First-principles data

Compound; Space group; System; Functional; Remark; Result
InGaZnO4 (amorphous, low density, 5.24 g/cm³); -; "O atom (of a hydroxyl; neighbours Zn at 1.97 Å (which has 4 O), Zn at 2.17 Å (4 O), In at 2.20 Å (5 O); H at 0.970 Å; 0.97 Å from the defect) at interstitial H (charge +1; as a hydroxyl; nearest metals Zn at 2.4 Å, In at 2.6 Å, Zn at 2.6 Å, Zn at 2.8 Å and In at 2.9 Å)"; HSE06 ΔSCF on r2SCAN geometries; "a learned potential made the glass; without the cell's charged background, about 0.2 eV higher per unit of positive charge"; E_B(O 1s) − ⟨E_B(O 1s, defect-free film)⟩ 2.23 eV
wurtzite beryllium oxide; P63mc, hexagonal; V_Be-H_i, charge -1, atom: O with 1 H at 1.00 Å and 3 Be at 1.68 Å, 1.0 Å from the defect; PBEsol ΔSCF on r2SCAN geometries; such values missed their lab check; change in oxygen 1s binding energy from its perfect-crystal value 0.77 eV
Ga2O3 in the amorphous state; -; "O atom (neighbours Ga at 1.87 Å (which has 5 O), Ga at 1.89 Å (5 O), Ga at 1.89 Å (4 O); 2.71 Å from the defect) at an O vacancy (charge +2; the missing O was bonded to 3 Ga; nearest metals Ga at 1.9 Å, Ga at 2.1 Å, Ga at 2.3 Å, Ga at 3.0 Å and Ga at 3.1 Å)"; HSE06 ΔSCF on r2SCAN geometries; "not checked against measurements; a learned potential made the glass; includes a lasting rearrangement of the glass; without the cell's charged background, about 0.2 eV higher per unit of positive charge"; E_B(O 1s) − ⟨E_B(O 1s, defect-free film)⟩ 0.26 eV
m-HfO2(001) on a-SiO2; -; "O atom (bonded to 1 Si at 1.59 Å and 1 Hf at 1.99 Å with an angle of 130°; bonded to the added Hf; 1.9 Å into the amorphous SiO2 from the interface) at interstitial Hf (charge +4; 1.4 Å into the amorphous SiO2 from the interface) in a stack"; PBEsol ΔSCF on HSE06 geometries; "atoms' shifts narrowly missed their lab check; one small model of the interface; includes a wider rearrangement of the stack; atoms move off their sites; includes this model's interface dipole"; "O 1s XPS chemical shift from the mean line inside the monoclinic HfO2 layer of the defect-free stack 1.81 eV; O 1s core-level shift in the initial-state approximation, referenced to the average over interior sites of defect-free m-HfO2 1.10 eV; O 1s ΔBE, final-state part (ref. mean line inside defect-free m-HfO2) 0.71 eV"
SiO2 on (001) silicon; -; "O atom (bonded to 1 B at 1.37 Å and 1 Si at 1.65 Å with an angle of 131°; bonded to the added B; 2.0 Å into the amorphous SiO2 from the interface) at a Si dangling bond (backed by three O) with B in place of the Si (charge 0; 3.3 Å into the amorphous SiO2 from the interface) in a stack"; r2SCAN ΔSCF on HSE06 geometries; "atoms' shifts narrowly missed their lab check; one small model of the interface"; O 1s binding energy shift with respect to the same atom without the defect 0.32 eV
m-hafnia; -; atom: O with 3 Hf at 2.04 to 2.14 Å; r2SCAN ΔSCF; such values missed their lab check; O 1s binding energy minus its site-averaged value in the defect-free lattice -0.24 eV
non-crystalline In-Ga oxide of metal composition In:Ga = 2:1; -; "O atom (neighbours Ga at 1.80 Å (which has 4 O), Ga at 1.81 Å (4 O); 1.99 Å from the defect) at an O vacancy (charge 0; the missing O was bonded to 2 In and 1 Ga; nearest metals In at 1.7 Å, In at 1.7 Å, Ga at 2.6 Å, Ga at 3.1 Å and Ga at 3.3 Å)"; HSE06 ΔSCF on r2SCAN geometries; "not checked against measurements; a learned potential made the glass; it may ionize in a larger cell"; E_B(O 1s) − ⟨E_B(O 1s, defect-free film)⟩ -0.71 eV
amorphous Al2O3 on bixbyite In2O3(001); -; "O atom (bonded to 4 Al at 1.78 to 2.11 Å; 5.4 Å into the amorphous Al2O3 from the interface) in a stack"; r2SCAN ΔSCF on HSE06 geometries; "atoms' shifts narrowly missed their lab check; one small model of the interface; includes this model's interface dipole"; core-level O 1s binding-energy shift (relative to the mean line inside the bixbyite In2O3) 0.95 eV
clean C54-TiSi2(001) slab; -; O atom (bonded to H and C, and to Ti of the surface) of intact adsorbed iPrOH, adsorption density 0.64 nm⁻²; RPBE ΔSCF on r2SCAN+rVV10 geometries; "not checked against measurements; the thin slab distorts; the surface is metastable, as it has a lower form"; core-level O 1s binding-energy shift (relative to O bonded to H and C in gaseous iPrOH, after adding the adsorbate-free surface's work function) -0.80 eV
amorphous In-Ga-Zn oxide (In:Ga:Zn = 2:2:1); -; O atom (neighbours Zn at 1.95 Å (which has 4 O), In at 2.11 Å (5 O), In at 2.16 Å (6 O), In at 2.24 Å (6 O)), defect-free, quenched sample 3; HSE06 ΔSCF on r2SCAN geometries; "not checked against measurements; a learned potential made the glass"; E_B(O 1s) − ⟨E_B(O 1s, defect-free film)⟩ 0.20 eV
amorphous Al2O3 with 7.2 OH groups/nm²; -; O atom (bonded to C, and to Al of the surface) of intact adsorbed EtCOOH, adsorption density 0.90 nm⁻²; r2SCAN ΔSCF on r2SCAN+rVV10 geometries; "not checked against measurements; one small patch, and a learned potential made the glass; the surface is metastable, as it has a lower form"; "core-level O 1s binding-energy shift (relative to O bonded to C in gaseous EtCOOH) 0.07 eV; initial-state part of the O 1s shift (relative to O bonded to C in gaseous EtCOOH) 1.12 eV; final-state (screening) part of the O 1s shift (relative to O bonded to C in gaseous EtCOOH) -1.05 eV"
pristine CoSi2(111) terminated by a complete Si–Co–Si triple layer; -; "O atom (in C3H5O; bonded to C, and to Si of the surface) of reacted EtCOOH (split into C3H5O (on Co and Si) and OH (on Si)), adsorption density 0.91 nm⁻²"; r2SCAN ΔSCF on r2SCAN+rVV10 geometries; "not checked against measurements; other products may be lower"; "core-level O 1s binding-energy shift (relative to O bonded to C in gaseous EtCOOH, after adding the adsorbate-free surface's work function) -1.06 eV; initial-state part of the O 1s shift (relative to O bonded to C in gaseous EtCOOH, after adding the adsorbate-free surface's work function) 2.50 eV; final-state (screening) part of the O 1s shift (relative to O bonded to C in gaseous EtCOOH, after adding the adsorbate-free surface's work function) -3.56 eV"
amorphous phase of In-Ga-Zn-O with 1:3:2 cation stoichiometry; -; "O atom (of a hydroxyl; neighbours Ga at 1.92 Å (which has 5 O), In at 2.18 Å (5 O); H at 0.980 Å; 0.98 Å from the defect) at interstitial H (charge +1; as a hydroxyl; nearest metals Ga at 2.5 Å, In at 2.6 Å, Zn at 2.7 Å, Ga at 2.9 Å and Ga at 3.3 Å)"; LAK ΔSCF on r2SCAN geometries; "a learned potential made the glass; without the cell's charged background, about 0.2 eV higher per unit of positive charge"; E_B(O 1s) − ⟨E_B(O 1s, defect-free film)⟩ 1.38 eV
(110) silicon with HfO2 over an interlayer of SiO2; -; "O atom (bonded to 1 Si at 1.60 Å and 1 Hf at 1.94 Å with an angle of 142°; 3.3 Å from the defect's centre; 1.3 Å into the amorphous SiO2 from the SiO2/HfO2 interface nearest the channel's lower face) at interstitial H (charge -1; 2.3 Å into the amorphous SiO2 from the SiO2/HfO2 interface nearest the channel's lower face) in a stack"; PBEsol ΔSCF on HSE06 geometries; "atoms' shifts narrowly missed their lab check; one small model of the interface; a bond of the stack has broken"; "O 1s binding energy shift with respect to the same atom without the defect -0.10 eV; ΔE_B^initial(O 1s) vs. the same atom without the defect -0.08 eV; final-state (screening) contribution to the O 1s binding energy shift relative to the same atom in the defect-free structure -0.02 eV"
amorphous HfO2 on amorphous In3GaZn2O8; -; "O atom (bonded to 1 Ga at 1.91 Å, 1 Hf at 2.09 Å and 2 In at 2.16 to 2.33 Å; 2.2 Å from the defect's centre; 1.1 Å into the amorphous In3GaZn2O8 from the interface) at an O vacancy (charge +2; 1.6 Å into the amorphous In3GaZn2O8 from the interface) in a stack"; r2SCAN ΔSCF on HSE06 geometries; "atoms' shifts narrowly missed their lab check; one small model of the interface; includes a wider rearrangement of the stack"; O 1s binding energy shift with respect to the same atom without the defect 0.91 eV
amorphous phase of In-Ga-Zn-O with 3:1:1 cation stoichiometry; -; "O atom (neighbours In at 2.15 Å (which has 5 O), In at 2.17 Å (4 O), In at 2.24 Å (5 O), In at 2.43 Å (7 O); 2.84 Å from the defect) at an O vacancy holding two H (charge 0; as two H on metals; the missing O was bonded to 3 In; nearest metals In at 2.0 Å, In at 2.2 Å, In at 2.5 Å, Zn at 2.6 Å and In at 3.6 Å)"; r2SCAN ΔSCF; "not checked against measurements; a learned potential made the glass"; E_B(O 1s) − ⟨E_B(O 1s, defect-free film)⟩ 0.09 eV